DFT results

Nb3GaC [Cmcm] / r2SCAN meta-GGA / average volume per atom 15 Å³/atom
MnLiRbTe2 [No. 119] / r2SCAN+rVV10 / average volume per atom 30 Å³/atom
BaAlSn3 [C2/m] / r2SCAN meta-GGA / average volume per atom 31 Å³/atom
Ni16O17H2 [No. 2] / r2SCAN+U+rVV10 / average volume per atom 9 Å³/atom